Within PBEsol, Ba3SrO8 (Imm2) is found to have an average electron effective mass of 0.98 m_0.

ZnInAlSe3S (P1) was studied in PET-OMAD-S (machine-learned potential), where its volume per atom equals 24.4 Å^3/atom.

MgTa2C (R-3m) was studied in r²SCAN, where its basal-plane resistivity due to electron-phonon scattering at 300 K equals 34.65 μΩ-cm, its phonon-induced electrical resistivity in the c direction at 300 K equals 29.10 μΩ-cm, its electron-phonon coupling parameter equals 0.288 and its mean free path of electrons at 300 K equals 11.31 nm.

Within HSE06, Sn3Pb3S2Se4 (C2) is found to have a calculated band-gap energy of 0.32 eV.

YGe3 (Cmcm) was studied in HSE03, where its lowest zone-center optical phonon frequency (negative if imaginary) equals 59.69 cm-1.

Ba3SiO5 (P-43m) was studied in PBEsol, where its calculated band-gap energy equals 2.90 eV.

Within HSE06, ZrPtZn (Cmcm) is found to have a formation energy of -0.97 eV atom⁻¹.

Within PBEsol, Ga2SiO5 (Cmcm) is found to have a volume per atom of 10.1 Å^3/atom.

BaZnSi (P-6m2) was studied in HSE06 (remark: without LO-TO splitting), where its maximum zone-center phonon frequency (no LO-TO splitting) equals 260 cm-1.

HfFeIrAl (F-43m) was studied in r²SCAN, where its volume per atom equals 14.5 Å^3/atom.

PbSi4C4Sn (P3m1) (on the lattice of GeSi4C4Sn) was studied in HSE06, where its calculated band-gap energy equals 0.00 eV.

Within HSE06, Pt2CoIn (P4/mmm) is found to have a volume per atom of 15.7 Å^3/atom.